{"formula": "Y4Pd15Sb", "sg": "P4/mmm", "xc": "r2SCAN meta-GGA", "wavelength (dip in reflectance) [nm]": 630, "reflectance (dip in reflectance) [%]": 46}
{"formula": "Mo-Cr-Rh compound MoCrRh₆", "sg": "P4/mmm, no. 123", "xc": "r2SCAN meta-GGA", "wavelength (dip in reflectance) [nm]": 500, "reflectance (dip in reflectance) [%]": 68}